Crystal; System; Functional; Shortest Mg-H distance [Å]
one Mg atom on suspended graphene with a H-saturated double vacancy, each of its 4 edge atoms bearing one H; at the relaxed adatom position; r²SCAN+rVV10; 3.60